MgCu2In [P63/mmc], (10-10) surface, 11.3 Å film | mBEEF (remark: doubtful: it includes the strain energy of another functional's geometry) | surface energy σ: 1.31 J m-2
TiFeNiAl [F-43m], neutral aluminum vacancy, 32-atom cell | r2SCAN meta-GGA | average outward breathing displacement of the defect's nearest neighbours: -0.011 angstrom | largest displacement of a host atom: 0.036 angstrom